DFT results

At the GGA-PBEsol level, wurtzite Ga0.75Sc0.25N with 4.17% B on the cation sublattice (stress-free, one quasi-random Ga34Sc12B2N48 cell, uniform polarization reversal through the layered hexagonal structure) (remark: the same calculation in r2SCAN+rVV10 missed its lab check; real films switch at far lower fields) shows an intrinsic coercive field from the maximum slope of the switching path, forward of 21.7 MV/cm and an ideal coercive field from the steepest point of the switching energy profile, backward of 21.8 MV/cm.